Computed values

Task: estimate the r2SCAN+U result for CoAsO4 (#152).
Answer: magnetic moment per atom 0.00 μB/atom

Task: estimate the r2SCAN meta-GGA result for the (11-21) surface of Ni6Ge2Si (P-62m) (no spin).
Answer: surface energy γ 1.72 J m⁻²

Task: estimate the r2SCAN+U result for tetragonal MoO2.
Answer: magnetic moment per atom 0.67 μB/atom

Experiment gives SnS (Pnma) a formation enthalpy of -100 kJ/mol (298 K).
Q: What does HSE06+D3 give for SnS (#31)?
A: The formation energy per atom is -0.46 eV per atom.

Q: What does r2SCAN+rVV10 give for TlReTcO8 (#2)?
A: The formation energy per atom is -1.45 eV per atom.

Task: estimate the r2SCAN+U result for Tl2WO4 (#2).
Answer: high-frequency dielectric constant 5.05, frequency of the lowest-lying optic mode at the zone centre 33 cm-1 and highest zone-centre phonon wavenumber with the longitudinal-optical (LO) correction 861 cm-1

Task: estimate the HSE06 hybrid DFT result for BiTa6O10(AsO4)5 (#3).
Answer: bandgap calculated with spin–orbit coupling (SOC) 3.55 eV

Task: estimate the r2SCAN meta-GGA result for Pd2SbTe2 (#194).
Answer: modulus of rigidity 24 GPa and E 64 GPa

Task: estimate the r2SCAN meta-GGA result for LiAlMo2N4 (#58).
Answer: bulk modulus K 273 GPa

Task: estimate the r2SCAN meta-GGA result for LaV3O9 (#11).
Answer: magnetic moment per atom 0.00 μB/atom

Q: What does r2SCAN meta-GGA give for YFeB2 (2 0 1) (#62)?
A: The surface energy γ is 1.92 J m⁻².

Task: estimate the r2SCAN meta-GGA result for V3Fe (#225).
Answer: volumetric mass density 6.89 g/cm^3, E_hull (compound itself excluded from the hull) 23 meV atom⁻¹, cohesive energy E_c 4.73 eV per atom and DOS at the Fermi level 0.66 per eV per atom